crystal  space group  system  method  result
GeSb2Te4  R3m  Li substituting for Ge, 1 in 4  r²SCAN+rVV10  substitutional energy -1.2 eV
Ga2In6Sb5PAs2  Cm, monoclinic  -  r2SCAN  E_mix (ref. GaIn3P3As and GaIn3Sb3As, both Pm) 17.27 meV/atom
TiMoTe4  P-3m1, trigonal  As_Te (site 1 of 4), 1 in 24  r²SCAN+rVV10  lattice parameter a 3.651 Å; lattice constant c 27.97 Å; avg. dopant–NN distance (3 neighbors) 2.519 Å; relative variation of the volume per atom 0.102 %
Nb3W2Mo4  P-3m1, trigonal  Ag_Mo (next to 4 Nb and 4 W), 1 in 16  r2SCAN  lattice parameter a 4.512 Å; lattice constant c 8.374 Å; avg. dopant–NN distance (8 neighbors) 2.799 Å; relative variation of the volume per atom 0.340 %